DFT results

When NaBaAgSnTe2S2 (space group #5) is calculated with HSE06 (remark: doubtful: it includes the strain energy of another functional's geometry), the E_mix (ref. NaBaAgSnS4 and NaBaAgSnTe4, both I-4) is 18.33 meV/atom.